Relaxed structures from a DFT study of N on O's site next to Y on Hf's site in HfO2 (Pca21); at a 3-fold site of O

They can include metastable forms, forms that only their symmetry keeps from distorting, and reference structures, such as a clean host or a free molecule. Many lattices were held, and may come from another functional. Learned potentials proposed many of the starting structures, and made any amorphous part.

A supercell with the defect (31 Hf, 1 N, 63 O and 1 Y atoms, charge +2), relaxed in r2SCAN:
96
Lattice="10.4922 0 0 0 5.0301 10.1176 5.2461 -10.0602 0" pbc="T T T"
Hf 5.411 -8.875 0
Hf 13.305 -6.212 0.013
Hf 5.414 -3.874 0.038
Hf 2.794 -1.196 0.028
Hf 8.042 -1.147 0.027
O 11.889 -5.291 1.245
O 9.261 -4.849 1.218
O 1.468 -0.101 1.212
O 9.199 0.291 1.202
O 6.654 -5.249 1.269
O 4.024 -4.829 1.286
O 6.625 -0.21 1.265
O 4.037 0.193 1.272
O 11.23 -2.993 1.741
O 5.955 -7.864 1.808
O 11.207 -7.902 1.806
O 8.61 -7.198 1.766
O 8.549 -2.178 1.807
O 13.832 -7.149 1.869
O 5.97 -2.89 1.899
O 3.308 -2.161 1.858
Hf 7.771 -3.892 2.44
Hf 10.34 -6.198 2.487
Hf 12.924 -3.898 2.506
Hf 5.066 -1.176 2.51
Y 10.431 -1.147 2.469
Hf 2.478 1.199 2.528
Hf 7.705 1.196 2.472
Hf 5.105 -6.172 2.559
O 11.779 -5.301 3.788
O 6.501 -5.05 3.817
O 3.831 -4.808 3.829
O 9.172 -4.805 3.761
O 6.425 -0.16 3.775
O 3.861 0.207 3.803
O 9.146 0.259 3.79
O 1.308 -0.111 3.853
O 7.168 -7.797 4.311
O 9.805 -7.157 4.328
O 12.196 -2.777 4.274
O 15.084 -7.14 4.384
O 4.608 -2.173 4.369
O 7.209 2.078 4.413
O 7.722 -2.783 4.492
Hf 2.806 -1.163 5.044
Hf 7.933 -0.753 5.049
Hf 13.307 -6.251 5.053
Hf 8.062 -6.163 5.054
Hf 10.742 -4.031 5.124
Hf 5.33 -3.903 5.138
Hf 5.356 1.225 5.076
Hf 10.72 1.211 5.065
N 9.021 -2.554 5.16
O 6.623 -5.258 6.328
O 11.9 -5.248 6.335
O 14.503 -4.857 6.335
O 11.914 -0.206 6.329
O 4.016 0.176 6.327
O 9.28 0.21 6.334
O 9.264 -4.889 6.367
O 6.6 -0.128 6.398
O 8.625 -2.295 6.547
O 11.188 -2.863 6.848
O 3.337 -2.202 6.845
O 3.325 2.842 6.846
O 5.99 -2.854 6.85
O 0.704 2.134 6.901
O 5.927 2.181 6.9
O 8.56 2.868 6.897
Hf 10.303 -6.232 7.645
Hf 15.552 -6.241 7.611
Hf 7.65 -3.969 7.62
Hf 12.94 -3.854 7.627
Hf 5.063 -1.18 7.605
Hf 10.398 -1.137 7.596
Hf 2.475 1.168 7.593
Hf 7.675 1.228 7.67
O 6.457 -5.241 8.846
O 14.339 -4.849 8.832
O 11.732 -0.215 8.845
O 9.084 0.152 8.821
O 11.697 -5.214 8.86
O 9.06 -4.868 8.879
O 6.454 -0.192 8.88
O 3.851 0.189 8.866
O 7.152 -2.845 9.314
O 9.747 -2.216 9.281
O 12.405 -2.863 9.416
O 4.533 -2.173 9.393
O 1.935 2.155 9.389
O 7.158 2.166 9.449
O 4.55 2.855 9.448
O 9.783 2.855 9.413
Hf 10.642 -3.868 10.116
Hf 8.031 -1.188 10.089
Hf 10.684 1.166 10.095

A supercell with the defect (31 Hf, 1 N, 63 O and 1 Y atoms, charge +2), relaxed in HSE06:
96
Lattice="10.4922 0 0 0 5.0301 10.1176 5.2461 -10.0602 0" pbc="T T T"
Hf 5.408 -8.867 0.006
Hf 10.638 -8.892 0.004
Hf 13.302 -6.214 0.021
Hf 5.411 -3.869 0.046
Hf 2.793 -1.199 0.035
Hf 8.039 -1.149 0.036
O 9.27 -4.856 1.224
O 1.473 -0.093 1.215
O 9.207 0.284 1.203
O 11.898 -5.278 1.252
O 6.666 -5.239 1.271
O 4.034 -4.836 1.291
O 6.635 -0.199 1.271
O 4.046 0.183 1.274
O 11.246 -2.972 1.73
O 5.964 -7.853 1.795
O 11.217 -7.892 1.795
O 8.621 -7.209 1.752
O 3.322 -2.171 1.845
O 8.565 -2.19 1.794
O 13.842 -7.159 1.854
O 5.983 -2.878 1.887
Hf 7.775 -3.892 2.443
Hf 10.342 -6.201 2.494
Hf 12.924 -3.891 2.515
Hf 5.068 -1.178 2.517
Y 10.433 -1.137 2.467
Hf 2.48 1.203 2.534
Hf 7.706 1.2 2.476
Hf 5.105 -6.175 2.565
O 11.768 -5.291 3.793
O 6.49 -5.034 3.818
O 3.821 -4.821 3.833
O 9.164 -4.816 3.765
O 6.424 -0.159 3.785
O 3.854 0.198 3.805
O 9.138 0.25 3.791
O 1.301 -0.101 3.856
O 7.158 -7.783 4.296
O 9.795 -7.171 4.315
O 12.195 -2.772 4.267
O 15.073 -7.15 4.371
O 4.6 -2.186 4.357
O 7.198 2.09 4.395
O 7.752 -2.774 4.489
Hf 13.303 -6.255 5.059
Hf 8.063 -6.167 5.061
Hf 10.743 -4.024 5.133
Hf 5.318 -3.906 5.147
Hf 2.804 -1.163 5.051
Hf 7.938 -0.757 5.056
Hf 5.358 1.226 5.082
Hf 10.72 1.216 5.07
N 9.017 -2.557 5.162
O 6.63 -5.25 6.329
O 11.91 -5.233 6.338
O 14.509 -4.87 6.34
O 11.924 -0.196 6.335
O 4.026 0.166 6.329
O 9.294 0.196 6.333
O 9.273 -4.898 6.369
O 6.613 -0.116 6.403
O 8.625 -2.31 6.528
O 11.193 -2.853 6.842
O 5.99 -2.846 6.837
O 3.343 -2.212 6.833
O 3.333 2.831 6.833
O 0.712 2.145 6.887
O 5.934 2.195 6.886
O 8.568 2.853 6.884
Hf 15.548 -6.246 7.618
Hf 7.644 -3.966 7.624
Hf 12.938 -3.849 7.636
Hf 5.062 -1.183 7.61
Hf 10.4 -1.137 7.603
Hf 2.474 1.172 7.599
Hf 10.3 -6.235 7.651
Hf 7.672 1.233 7.679
O 6.44 -5.225 8.848
O 14.32 -4.862 8.835
O 9.069 0.142 8.822
O 11.679 -5.201 8.864
O 9.043 -4.879 8.88
O 6.439 -0.181 8.885
O 11.717 -0.202 8.85
O 3.836 0.178 8.869
O 7.141 -2.833 9.302
O 9.737 -2.224 9.269
O 12.394 -2.851 9.405
O 4.52 -2.183 9.38
O 1.922 2.17 9.374
O 7.144 2.18 9.437
O 4.536 2.842 9.434
O 9.77 2.843 9.401
Hf 8.03 -1.191 10.092
Hf 10.683 1.174 10.106

A supercell with the defect (31 Hf, 1 N, 63 O and 1 Y atoms, charge +2), relaxed in PBEsol:
96
Lattice="10.4922 0 0 0 5.0301 10.1176 5.2461 -10.0602 0" pbc="T T T"
Hf 13.306 -6.209 0.012
Hf 5.416 -3.874 0.036
Hf 2.796 -1.196 0.026
Hf 8.043 -1.145 0.023
O 11.888 -5.287 1.248
O 9.261 -4.847 1.222
O 1.465 -0.1 1.213
O 9.199 0.293 1.204
O 6.654 -5.249 1.273
O 4.024 -4.827 1.291
O 6.624 -0.209 1.269
O 4.035 0.195 1.277
O 11.227 -2.986 1.745
O 5.955 -7.865 1.806
O 11.208 -7.9 1.802
O 8.61 -7.196 1.765
O 8.552 -2.173 1.802
O 13.833 -7.147 1.867
O 5.972 -2.89 1.893
O 3.309 -2.16 1.855
Hf 7.773 -3.889 2.438
Hf 10.338 -6.195 2.485
Hf 12.922 -3.897 2.506
Hf 5.066 -1.176 2.507
Y 10.428 -1.134 2.458
Hf 2.477 1.198 2.526
Hf 7.702 1.196 2.471
Hf 5.104 -6.171 2.558
O 11.779 -5.305 3.79
O 6.503 -5.049 3.821
O 3.831 -4.808 3.833
O 9.172 -4.803 3.765
O 6.423 -0.16 3.776
O 3.861 0.208 3.807
O 9.153 0.261 3.789
O 1.308 -0.118 3.853
O 7.166 -7.799 4.309
O 9.804 -7.156 4.325
O 12.207 -2.784 4.277
O 15.084 -7.139 4.383
O 4.61 -2.173 4.367
O 7.211 2.073 4.412
O 7.731 -2.784 4.488
Hf 8.063 -6.161 5.05
Hf 2.81 -1.164 5.041
Hf 7.937 -0.752 5.047
Hf 13.308 -6.251 5.051
Hf 10.744 -4.028 5.121
Hf 5.327 -3.905 5.139
Hf 5.358 1.223 5.074
Hf 10.722 1.208 5.062
N 9.019 -2.561 5.162
O 6.618 -5.263 6.331
O 11.896 -5.249 6.34
O 14.498 -4.857 6.339
O 11.915 -0.206 6.331
O 4.017 0.176 6.331
O 9.281 0.211 6.34
O 9.259 -4.883 6.371
O 6.599 -0.131 6.403
O 8.621 -2.299 6.537
O 11.187 -2.861 6.845
O 3.338 -2.2 6.843
O 3.325 2.844 6.842
O 5.988 -2.858 6.851
O 0.704 2.131 6.9
O 5.927 2.181 6.896
O 8.56 2.869 6.895
Hf 10.301 -6.23 7.641
Hf 15.55 -6.242 7.607
Hf 7.646 -3.973 7.619
Hf 12.936 -3.853 7.625
Hf 5.062 -1.18 7.603
Hf 10.399 -1.134 7.596
Hf 2.475 1.167 7.59
Hf 7.673 1.227 7.668
O 14.34 -4.846 8.835
O 11.734 -0.215 8.849
O 9.086 0.154 8.826
O 6.458 -5.245 8.851
O 11.697 -5.215 8.864
O 9.061 -4.865 8.884
O 6.455 -0.194 8.884
O 3.852 0.191 8.87
O 7.15 -2.846 9.312
O 9.745 -2.214 9.277
O 12.403 -2.863 9.413
O 4.531 -2.171 9.392
O 1.935 2.153 9.387
O 7.158 2.165 9.447
O 4.55 2.856 9.444
O 9.782 2.858 9.411
Hf 10.642 -3.868 10.114
Hf 5.412 -3.845 10.113
Hf 8.031 -1.187 10.087
Hf 10.685 1.169 10.095

A supercell with the defect (31 Hf, 1 N, 63 O and 1 Y atoms, charge +2), relaxed in RPBE:
96
Lattice="10.4922 0 0 0 5.0301 10.1176 5.2461 -10.0602 0" pbc="T T T"
Hf 13.309 -6.208 0.004
Hf 5.418 -3.877 0.025
Hf 2.797 -1.191 0.018
Hf 8.046 -1.144 0.017
O 11.875 -5.303 1.234
O 9.247 -4.837 1.208
O 1.451 -0.116 1.207
O 9.191 0.302 1.2
O 6.64 -5.262 1.263
O 4.011 -4.814 1.278
O 6.612 -0.222 1.256
O 4.021 0.209 1.267
O 5.94 -7.879 1.826
O 11.192 -7.915 1.822
O 8.593 -7.181 1.787
O 11.19 -3.017 1.776
O 8.527 -2.146 1.835
O 13.817 -7.13 1.891
O 5.95 -2.909 1.914
O 3.282 -2.14 1.879
Hf 7.768 -3.886 2.43
Hf 10.337 -6.193 2.478
Hf 12.92 -3.899 2.496
Hf 5.063 -1.176 2.496
Y 10.425 -1.148 2.458
Hf 2.473 1.193 2.519
Hf 7.704 1.194 2.464
Hf 5.104 -6.167 2.552
O 11.793 -5.318 3.78
O 6.518 -5.066 3.813
O 3.843 -4.788 3.823
O 9.182 -4.788 3.752
O 6.426 -0.164 3.757
O 1.308 -0.134 3.843
O 3.868 0.22 3.798
O 9.168 0.266 3.779
O 7.186 -7.821 4.333
O 9.824 -7.135 4.349
O 12.206 -2.787 4.286
O 15.105 -7.12 4.405
O 4.627 -2.153 4.385
O 7.233 2.051 4.441
O 7.705 -2.793 4.498
Hf 8.062 -6.159 5.043
Hf 13.312 -6.249 5.046
Hf 2.81 -1.165 5.032
Hf 7.933 -0.747 5.031
Hf 10.742 -4.031 5.107
Hf 5.341 -3.898 5.124
Hf 5.355 1.222 5.068
Hf 10.722 1.205 5.057
N 9.018 -2.553 5.153
O 6.611 -5.272 6.322
O 11.887 -5.265 6.329
O 14.491 -4.837 6.327
O 11.901 -0.219 6.318
O 4.003 0.19 6.321
O 9.265 0.229 6.333
O 9.253 -4.875 6.361
O 6.587 -0.149 6.389
O 8.625 -2.28 6.548
O 5.986 -2.867 6.865
O 11.18 -2.877 6.858
O 3.327 -2.185 6.859
O 11.181 2.114 6.925
O 5.912 2.158 6.921
O 3.31 2.862 6.868
O 8.545 2.892 6.92
Hf 10.306 -6.228 7.634
Hf 15.554 -6.236 7.601
Hf 7.655 -3.971 7.61
Hf 12.941 -3.857 7.616
Hf 5.063 -1.179 7.596
Hf 10.398 -1.135 7.586
Hf 2.476 1.165 7.585
Hf 7.678 1.222 7.657
O 6.479 -5.262 8.842
O 14.361 -4.829 8.827
O 11.751 -0.233 8.839
O 9.103 0.166 8.817
O 11.718 -5.231 8.853
O 9.081 -4.85 8.873
O 6.473 -0.209 8.87
O 3.87 0.205 8.859
O 7.167 -2.862 9.327
O 9.758 -2.203 9.291
O 12.421 -2.88 9.431
O 4.551 -2.154 9.411
O 1.956 2.131 9.418
O 9.805 2.879 9.438
O 7.183 2.143 9.471
O 4.572 2.877 9.471
Hf 5.414 -3.85 10.108
Hf 10.647 -3.871 10.107
Hf 8.033 -1.185 10.083
Hf 10.684 1.163 10.087
